Simulation summary

rVV10 run on monoclinic SnTa2HfSe8 in P2/m, two-dimensional (2D) nanosheet, layer count 2 finished: work function = 5.43 eV